antipolar Pbca HfO₂ (100) slab in vacuum (6 cation layers), indices based on a 10.0 × 5.2 × 5.0 Å unit cell, -1.5% in-plane biaxial strain, no adsorbates by one-shot HSE06 on r²SCAN+rVV10 orbitals and geometries (remark: not checked against measurements; the k-mesh can miss a band edge) => ionisation energy (face with the higher vacuum level) 8.35 eV, ionisation energy (face with the lower vacuum level) 8.01 eV, electron affinity (face with the higher vacuum level) 2.99 eV, electron affinity (face with the lower vacuum level) 2.65 eV, calculated band gap (counting any surface states) 5.36 eV